Calculated properties

At the transition-state theory on rev-vdW-DF2//r2SCAN+rVV10 level, the reaction SiHCl3(g) → SiHCl2* + Cl* (dissociative adsorption; the two halves go to the two atoms of one dimer) at whichever two nearby dimer atoms give the lowest path (bare Si and bare Si) on clean silicon (001) 2×1 surface under an equibiaxial in-plane strain of +3.0% (2.51 nm² slab cell) (remark: r2SCAN+rVV10 missed its lab check on barriers; a barrierless path may exist) shows a common logarithm of the barrier-crossing frequency per free site, in s⁻¹, from the gas at 1 Torr and 400 °C of 2.3, a common logarithm of the barrier-crossing frequency per free site, in s⁻¹, from the gas at 1 Torr and 600 °C of 2.1, a common logarithm of the barrier-crossing frequency per free site, in s⁻¹, from the gas at 1 Torr and 800 °C of 2.0, a common logarithm of the barrier-crossing frequency per free site, in s⁻¹, from the gas at 1 Torr and 1000 °C of 1.9, a log10 k_ads→TS (k in s⁻¹) at 400 °C of 11.0 and a log10 k_ads→TS (k in s⁻¹) at 600 °C of 11.2.

At the transition-state theory on r2SCAN+rVV10 level, the etch step (*O)3SiF + FNO(g) → (*O)2SiF2 + *ONO (FNO breaking the Si-O back bond) on hydroxylated (101) surface of α-cristobalite SiO₂ with 4.9 single silanol groups nm⁻² (lateral cell area of 1.63 nm²) (remark: this method missed its lab check on barriers; a lower path may exist) shows a log10 of the gas-surface reaction rate per open site in s⁻¹ at 1 Torr and 25 °C, gas phase as the initial state of -5.1, a log10 of the gas-surface reaction rate per open site in s⁻¹ at 1 Torr and 250 °C, gas phase as the initial state of -2.6, a log10 of the gas-surface reaction rate per open site in s⁻¹ at 1 Torr and 600 °C, gas phase as the initial state of -1.1, a log10 k_ads→TS (s⁻¹) at 25 °C, adsorbed state as reactant of -2.0, a log10 k_ads→TS (s⁻¹) at 250 °C, adsorbed state as reactant of 3.6 and a log10 k_ads→TS (s⁻¹) at 600 °C, adsorbed state as reactant of 6.6.